DFT results

Calculations on a (001) slab of monoclinic KTcO3 (P2_1/m) (slab thickness = 19.6 Å) with BEEF-vdW (remark: doubtful: it includes the strain energy of another functional's geometry) yield a surface energy of 0.15 J/m^2. With DFT (PBEsol), we obtain for Ru(Ge) in tetragonal Zr3GeO8 (I-42m) (substitution level 1/4) a calculated E_LUMO − E_HOMO of 1.237 eV. Calculations on cubic Zr2MoCu (Fm-3m) with DFT (r2SCAN) yield a DOS near EF (about ±0.4 eV) of 0.692 states/eV per atom. Calculations on Ga(Si) in wurtzite-stannite Cu2CdSiS4 (substitution level 1/4) with r²SCAN+D3(BJ) yield a substitutional energy of 0.34 eV. With hybrid DFT (HSE06), we obtain for a (100) slab of tetragonal ScZr2Ni2 (P4/mbm) (slab thickness = 7.3 Å) a calculated electronic band gap of 0.00 eV. With DFT (r2SCAN), we obtain for IrBiO4 (P-1) a DOS near EF (about ±0.4 eV) of 0.540 states/eV per atom. With HSE03, we obtain for Pt2BiSb (P-6m2) a DOS near EF (about ±0.4 eV) of 0.446 states/eV per atom. Calculations on a (010) film of PdNiSn (about 9 Å thick, orientation given in the ordered crystal's axes, with copper in place of the outermost palladium) with DFT (r2SCAN) yield a DOS near EF (about ±0.2 eV) of 0.454 states/eV per atom. Calculations on trigonal Co2NiGa3 (P-3m1) with DFT (r2SCAN) (remark: doubtful; without LO-TO splitting) yield a highest phonon wavenumber at q = 0 (without LO–TO splitting) of 250 1/cm. Calculations on orthorhombic Cs2CuAs (Cmcm) with PET-MAD-S 1.6 (machine-learned potential) yield a ΔHf of -0.42 eV per atom. With r²SCAN+SOC, we obtain for SrNbIr (P4/nmm) a DOS near EF (about ±0.4 eV) of 0.763 states/eV per atom. Calculations on tetragonal La2Rh4Ga3Al (P-4m2) with DFT (PBEsol) yield a DOS near EF (about ±0.4 eV) of 0.556 states/eV per atom. With DFT (PBEsol), we obtain for a (110) film of HfCu2In (roughly 9 Å in thickness, outermost Cu sites occupied by Ni) a calculated electronic band gap of 0.00 eV. With rev-vdW-DF2, we obtain for a sheet of hexagonal Ni2AsSe2 (P6_3/mmc) (1L nanosheet) a DOS near EF (about ±0.2 eV) of 0.541 states/eV per atom. Calculations on V(Cs)^{0} (18-fold site) in rhombohedral Cs3Li3As2 (R-3m) (calculated in a cell of 32 atoms) with hybrid DFT (HSE06) yield a calculated largest eigenvalue gap in the neighborhood of the Fermi level of 1.457 eV, a total spin moment ms of the cell of 1 μB and a largest local spin magnetic moment μ_spin of 0.079 μB. Calculations on Cu(Ir) in tetragonal Mg4IrZn (I4/mcm) (substitution level 1/8) with DFT (r2SCAN) yield a substitutional energy of 1.34 eV. Calculations on O(N) in tetragonal SrIrBN (P4/nmm) (substitution level 1/8) with hybrid DFT (HSE06) yield a DOS near EF (about ±0.4 eV) of 0.253 states/eV per atom. With DFT (r2SCAN), we obtain for a (110) slab of triclinic Cs3Te2Se2 (P-1) (slab thickness = 13.1 Å) (remark: doubtful: it includes the strain energy of another functional's geometry) a surface energy of 0.09 J/m^2. Calculations on a (110) slab of tetragonal Ti2InGa (P4/mmm) (slab thickness = 4.1 Å) with DFT (PBEsol) yield a DOS near EF (about ±0.2 eV) of 2.295 states/eV per atom. With hybrid DFT (HSE06), we obtain for a neutral Ca-on-In antisite in Ca2InBi5 (I4/mmm) (32-atom cell) a DOS near EF (about ±0.4 eV) of 0.448 states/eV per atom. Calculations on a (010) slab of orthorhombic TaNb2Mo3 (Amm2) (slab thickness = 9.6 Å) with HSEsol yield a DOS near EF (about ±0.2 eV) of 0.747 states/eV per atom. Calculations on Hg substituting for Al (4-fold site) in RuPtAl4 (R-3m) (1 in 16) with hybrid DFT (HSE06) (remark: doubtful: it includes the strain energy of another functional's geometry) yield a substitutional energy of 1.74 eV. With DFT (PBEsol), we obtain for a (11-20) slab of rhombohedral Sc2SnN (R-3m) (slab thickness = 8.2 Å) a DOS near EF (about ±0.2 eV) of 0.564 states/eV per atom. Calculations on tetragonal NdRh2P2 (P4/nmm) with BEEF-vdW (remark: doubtful: it includes the strain energy of another functional's geometry) yield a ΔHf of -1.04 eV per atom. Calculations on tetragonal Cs2NaErF6 (I4/mmm) with DFT (PBEsol) (remark: not the ground state) yield a largest local spin magnetic moment μ_spin of 2.886 μB. With DFT (r2SCAN), we obtain for a sheet of monoclinic SbGaTe3 (P2_1/m) (1L nanosheet) (remark: doubtful: it includes the strain energy of another functional's geometry) a ΔHf of -0.21 eV per atom. With DFT (r2SCAN), we obtain for Vac(Ga)^{0} in tetragonal ScV2Ga4 (I4/mmm) (calculated in a cell of 28 atoms) a DOS near EF (about ±0.4 eV) of 0.616 states/eV per atom. Calculations on a (100) slab of tetragonal AlBN2 (P-4m2) (slab thickness = 12.6 Å) with LAK yield a calculated electronic band gap of 2.83 eV. With DD-RSH-CAM, we obtain for Pd(Cd) in hexagonal CdSe (substitution level 1/18) a total spin moment ms of the cell of 2 μB and a largest local spin magnetic moment μ_spin of 1.061 μB. Calculations on a (11-20) slab of hexagonal Sc4GaC2Sb (P-6m2) (slab thickness = 6.6 Å) with MACE-MPA-0 (machine-learned potential) yield a surface energy of 1.19 J/m^2. Calculations on the (001) surface of MgTi4O8 (F-43m) (4.2 Å film) with DFT (r2SCAN) yield a DOS near EF (about ±0.2 eV) of 0.463 states/eV per atom. With DFT (r2SCAN), we obtain for S substituting for O (next to 2 Ir and 1 Ni) in IrNiO4 (I41md) (1 in 16) a c lattice constant of 6.189 Å, an average bond length at the dopant site (3 nearest neighbors) of 2.115 Å and a change in cell volume per atom of 5.075 %.